crystal  space group  functional  remark  formation energy [eV per atom]
WGeSi  P4/mmm  GGA-PBE  doubtful: it includes the strain energy of another functional's geometry  -0.09